Task: estimate the rev-vdW-DF2 result for AlS in P-62c.
Answer: enthalpy of formation -0.95 eV atom⁻¹

Q: What does r2SCAN, against HSE06's band edges give for substitutional lithium on the zinc site in monoclinic Zn₂AlVN₄ in Pc?
A: The acceptor charge transition level referenced to the VBM is 0.33 eV and the deepest defect transition level, from the nearer of the VBM and CBM is 0.33 eV.

Task: estimate the r2SCAN+U result for monoclinic KMn₂FeO₆ in C2/m.
Answer: mass density 3.56 g/cm3 and energy relative to the most stable decomposition products 2 meV atom⁻¹

Q: What does DFT-r2SCAN give for La4ZrN5 in I4?
A: The calculated energy gap is 0.00 eV.

Q: What does DFT-r2SCAN give for rhombohedral Ag₂FeCrSe₄ in R3m?
A: The enthalpy of formation is -0.39 eV atom⁻¹.

Q: What does DFT-r2SCAN give for tetragonal Mn₁₀AlSi₉N₂₀ in I4̄?
A: The bulk modulus B0 is 192 GPa.

Q: What does DFT-r2SCAN give for trigonal Mg₃Pt₈Te₁₁ in P3̄?
A: The enthalpy of formation is -0.53 eV atom⁻¹.

Q: What does DFT-r2SCAN give for hexagonal Nb₃AsS₆ in P6₃22?
A: The mean atomic volume is 19.0 Å^3/atom.

Task: estimate the r2SCAN+rVV10 result for monoclinic Tl(IO₃)(SeO₄) in P2₁.
Answer: energy of exfoliation 8.5 meV/Å² and E_exf (no vdW term) -6.1 meV/Å²

Task: estimate the DFT-r2SCAN result for SrY2Zr6N9 in C2/m.
Answer: bulk modulus B0 216 GPa

Task: estimate the r2SCAN+rVV10 result for tetragonal KSrCa₃Co₈GaGe₇ in I4mm.
Answer: mass density 5.53 g/cm3, energy relative to the most stable decomposition products 77 meV atom⁻¹, cohesion energy 4.17 eV atom⁻¹ and D(EF) 0.43 per eV per atom

Q: What does r2SCAN+rVV10 give for Ga2GeTe4 in R-3m?
A: The enthalpy of formation is -0.23 eV atom⁻¹.